DFT results

Crystal & Space group & Case & Functional & Remark & Result \\
\hline
2H-BaCoO3 & P63/mmc & double counting: following, kelvin: 600 & PBEsol+DMFT at 600 K, paramagnetic & - & E_g (DMFT, paramagnetic) 0.0 eV; mass enhancement m*/m from DFT+DMFT 2.90; linear specific-heat coefficient γ (DMFT, per f.u.) 46.1 mJ/(mol K²); maximum single-axis long-lived local moment of the paramagnetic phase from DMFT 0.90 μB; largest DMFT instantaneous on-site magnetic moment (z component) 1.57 μB \\
RuGd2O5 & Pnma, no. 62 & double counting: following, bands: pbesol, kelvin: 600 & PBEsol+DMFT at 600 K, paramagnetic & - & E_g (DMFT, paramagnetic) 0.0 eV; maximum single-axis long-lived local moment of the paramagnetic phase from DMFT 1.63 μB; largest DMFT instantaneous on-site magnetic moment (z component) 2.04 μB \\
CaVSi2O6 & C2/c & double counting: following, bands: r2scan, kelvin: 600 & r2SCAN+DMFT at 600 K, paramagnetic & - & E_g (DMFT, paramagnetic) 3.8 eV; maximum single-axis long-lived local moment of the paramagnetic phase from DMFT 2.94 μB; largest DMFT instantaneous on-site magnetic moment (z component) 3.00 μB \\
NiRuCl6 & R-3 & double counting: following, kelvin: 600 & PBEsol+DMFT at 600 K, paramagnetic & - & E_g (DMFT, paramagnetic) 0.0 eV; maximum single-axis long-lived local moment of the paramagnetic phase from DMFT 1.80 μB; largest DMFT instantaneous on-site magnetic moment (z component) 2.08 μB \\
VAlSiBO6 & P21/c, no. 14 & double counting: following, bands: r2scan, kelvin: 600 & r2SCAN+DMFT at 600 K, paramagnetic & - & E_g (DMFT, paramagnetic) 5.4 eV; maximum single-axis long-lived local moment of the paramagnetic phase from DMFT 2.97 μB; largest DMFT instantaneous on-site magnetic moment (z component) 3.02 μB \\
VMgSi2O6 & C2/c, no. 15 & double counting: following, bands: r2scan, kelvin: 600 & r2SCAN+DMFT at 600 K, paramagnetic & - & E_g (DMFT, paramagnetic) 3.7 eV; maximum single-axis long-lived local moment of the paramagnetic phase from DMFT 2.97 μB; largest DMFT instantaneous on-site magnetic moment (z component) 3.02 μB \\
Co2LiO4 & C2/c, no. 15 & double counting: following, bands: pbesol, kelvin: 600 & PBEsol+DMFT at 600 K, paramagnetic & probably too wide & E_g (DMFT, paramagnetic) 0.4 eV \\
Fe3MgO4 & P2/m, no. 10 & double counting: following, bands: pbesol, kelvin: 600 & PBEsol+DMFT at 600 K, paramagnetic & - & E_g (DMFT, paramagnetic) 2.6 eV; maximum single-axis long-lived local moment of the paramagnetic phase from DMFT 3.85 μB; largest DMFT instantaneous on-site magnetic moment (z component) 3.87 μB \\
WV2O6 & P42/mnm, no. 136 & double counting: following, bands: pbesol, kelvin: 600 & PBEsol+DMFT at 600 K, paramagnetic & - & E_g (DMFT, paramagnetic) 0.7 eV; maximum single-axis long-lived local moment of the paramagnetic phase from DMFT 1.93 μB; largest DMFT instantaneous on-site magnetic moment (z component) 2.16 μB \\
CrNbVO6 & P42nm & double counting: following, kelvin: 600 & PBEsol+DMFT at 600 K, paramagnetic & - & E_g (DMFT, paramagnetic) 0.9 eV; maximum single-axis long-lived local moment of the paramagnetic phase from DMFT 2.90 μB; largest DMFT instantaneous on-site magnetic moment (z component) 3.07 μB \\
VLiPO4 & Pnma, no. 62 & double counting: following, bands: r2scan, kelvin: 600 & r2SCAN+DMFT at 600 K, paramagnetic & - & E_g (DMFT, paramagnetic) 4.5 eV; maximum single-axis long-lived local moment of the paramagnetic phase from DMFT 3.00 μB; largest DMFT instantaneous on-site magnetic moment (z component) 3.01 μB \\
VHfO3 & Pnma, no. 62 & double counting: following, bands: r2scan, kelvin: 600 & r2SCAN+DMFT at 600 K, paramagnetic & - & E_g (DMFT, paramagnetic) 2.8 eV; maximum single-axis long-lived local moment of the paramagnetic phase from DMFT 2.87 μB; largest DMFT instantaneous on-site magnetic moment (z component) 2.96 μB \\